Within AM05, Si5C3Ge2 [I-4m2] (remark: doubtful: it includes the strain energy of another functional's geometry) is found to have an energy of formation of 0.21 eV per atom.

Pt10SnGe [P-1] was studied in GAM (remark: doubtful: it includes the strain energy of another functional's geometry), where its energy of formation equals -0.25 eV per atom.

Within SCAN, Zr4AlSn [I422] (remark: doubtful: it includes the strain energy of another functional's geometry) is found to have an energy of formation of -0.49 eV per atom.

InGa3AlAs5 [R3m] was studied in SevenNet-l3i5 (machine-learned potential), where its energy of formation equals -0.34 eV per atom.

Within MACE-MPA-0 (machine-learned potential), BaPdGe3 [I4mm] is found to have an energy of formation of -0.57 eV per atom.

Within DFT (PBEsol), indium orthoarsenate [I-4] is found to have an energy of formation of -1.35 eV per atom. Experimentally, InAsO4 (phase not stated) has a formation enthalpy of -233.8 kcal/mol, or -1.69 eV/atom (298 K).

SrAgZn2Al [Imm2] was studied in HSE06 hybrid DFT (remark: doubtful: it includes the strain energy of another functional's geometry), where its energy of formation equals -0.20 eV per atom.

TiNiCoAl [F-43m] was studied in RPA@PBEsol (remark: doubtful: it includes the strain energy of another functional's geometry), where its energy of formation equals -0.55 eV per atom.

HgZnS2 [Pmc21] was studied in r2SCAN meta-GGA, where its energy of formation equals -0.60 eV per atom.

Within AM05, CdMg4S2Se3 [Imm2] (remark: doubtful: it includes the strain energy of another functional's geometry) is found to have an energy of formation of -1.11 eV per atom.

Within r2SCAN meta-GGA, Sc2PtAg [P4/mmm] is found to have an energy of formation of -0.83 eV per atom.

InGaScP3 [P6_3mc] was studied in AM05 (remark: doubtful: it includes the strain energy of another functional's geometry), where its energy of formation equals -0.44 eV per atom.

Within DFT-LDA, InAl4BiSb4 [Cm] (remark: doubtful: it includes the strain energy of another functional's geometry) is found to have an energy of formation of -0.09 eV per atom.

Within HSE06 hybrid DFT, AgInTe2 [I-42d] (remark: doubtful: it includes the strain energy of another functional's geometry) is found to have an energy of formation of -0.42 eV per atom. Measurements on it find a formation enthalpy of -123 kJ/mol.

Within DFT (PBEsol), MnCoAl [P4/nmm] is found to have an energy of formation of -0.29 eV per atom.

Within r2SCAN meta-GGA, Ba10InGa [I4/mmm] is found to have an energy of formation of -0.14 eV per atom.

Nb2Tl [I4/mmm] was studied in RPA@r2SCAN, where its energy of formation equals 0.16 eV per atom.

Na3LiTe2 [P-4m2] was studied in DFT-LDA, where its energy of formation equals -0.93 eV per atom.

Mg5Hg3S8 [P3m1] was studied in AM05 (remark: doubtful: it includes the strain energy of another functional's geometry), where its energy of formation equals -0.88 eV per atom.

K2Na2SiO4 [C2/m] was studied in DFT-LDA, where its energy of formation equals -1.94 eV per atom.

Within HSE06 hybrid DFT, Pb3InO [Pm-3m] is found to have an energy of formation of -0.22 eV per atom.

Within r2SCAN meta-GGA, RaMgSbH [P3m1] is found to have an energy of formation of -0.85 eV per atom.

MgGa2SeSTe2 [P1] was studied in DFT-LDA, where its energy of formation equals -0.65 eV per atom.

CsBiS2 [R3m] was studied in DFT (PBEsol), where its energy of formation equals -0.81 eV per atom.